Calculated properties

compound, space group, case, experiment, theory, result
Ca2MgRh2, Immm, "neutral Ca vacancy, Ca-rich", -, DFT (r2SCAN), energy of formation 3.24 eV
Co9La2Si, Immm, -, -, DFT (r2SCAN), volume 14.7 A^3/atom
AgCs2I3, Pnma, -, -, hybrid DFT (HSE06), calculated smallest valence-to-conduction band separation at the same k-point 3.82 eV
LuBO3, Pnma, -, -, DFT (r2SCAN), net spin moment 0.00 Bohr magnetons per atom
Ba3SrSn2RuO10, P4/nmm, -, -, DFT (r2SCAN), ρ 6.78 g cm⁻³; E_hull (compound itself excluded from the hull) 21 meV/atom; cohesive energy 5.28 eV per atom; electronic density of states at the Fermi level N(EF) 0.19 per eV per atom
CoBi2O6, P42/mnm, -, -, r2SCAN+U, enthalpy of formation -1.09 eV per atom
Hf9C2N8, P-1, -, -, DFT (r2SCAN), calculated electronic band gap 0.00 eV
TlSbO3, R-3, -, -, vdW-DF3-opt2, ρ 6.96 g cm⁻³; E_hull (compound itself excluded from the hull) -84 meV/atom
Bi10Ge4O23, P1, -, -, DFT (r2SCAN), enthalpy of formation -1.47 eV per atom
Sn2Rh3ScSr, P4/nmm, -, -, r2SCAN+rVV10, net spin moment 0.00 Bohr magnetons per atom
Li32Hf16AsN31, P3m1, -, -, DFT (r2SCAN), modulus of rigidity (G) 116 GPa; E-modulus 269 GPa
moganite (silicon(IV) oxide), -, -, SiO2 (phase not stated): band gap = 9.0 eV (indirect), hybrid DFT (HSE06), calculated electronic band gap 7.90 eV